Simulation summary

AlPbO3 [No. 162] (+1% axial strain along [11-20] at fixed cross-section) was studied in LAK, where its calculated Eg equals 0.68 eV.
Within HSE12s+SOC, W8NbMo [No. 2] (biaxial ε∥ = -4.5%, (001) plane) is found to have a calculated Eg of 0.00 eV.
Ga6NP4As [R3] was studied in LC-ωPBE, where its calculated Eg equals 5.88 eV.
Within DD-PBE0, CaGa2S4 [Cccm] is found to have a calculated Eg of 4.08 eV. In experiments on CaGa2S4 (orthorhombic, Fddd), the band gap is 4.2 eV.
Th2N2Se [P-3m1] (+2% uniaxial strain along [1-100], other dimensions held) was studied in HISS+SOC, where its calculated Eg equals 2.78 eV.
Within HISS, ZrInGa2 [I-4m2] (on the lattice of ZrInAl2) is found to have a calculated Eg of 0.00 eV.
HfSiO4 [No. 141] (biaxial ε∥ = -1%, (100) plane) was studied in hybrid DFT (HSE06), where its calculated Eg equals 7.24 eV. As measured, unstrained HfSiO4 (amorphous) has a band gap of 6.0 eV.
SbAsO2F2 [P1] was studied in HSE06+D3(BJ), where its calculated Eg equals 4.85 eV.
Within hybrid DFT (HSE06), SrZn3S4 [No. 123] is found to have a calculated Eg of 0.68 eV.
Within HSEsol, Zn4S3Se [Cm] is found to have a calculated Eg of 2.87 eV.
Within hybrid DFT (HSE06), BaAuIn3 [No. 107] is found to have a calculated Eg of 0.00 eV.
La2In3AgS8 [No. 44] was studied in HISS, where its calculated Eg equals 1.46 eV.